Simulation summary

ordered Fe3Ge0.5Si0.5 [P4/mmm, no. 123], -2% biaxial strain in the (001) plane by GGA-PBE => magnetization M 1.57 Bohr magnetons per atom
TiWN [Cmmm, no. 65] by PET-OMat-S (machine-learned potential) => wavenumber of the lowest-lying optical phonon at the Brillouin zone centre (negative if imaginary) -118.2 1/cm
ZrWN2 [P3m1, no. 156] by r²SCAN => heat of formation -0.84 eV/atom
Ga3Al3N5P [P3m1, no. 156] by PET-MAD-S 1.6 (machine-learned potential) => wavenumber of the lowest-lying optical phonon at the Brillouin zone centre (negative if imaginary) 76.35 1/cm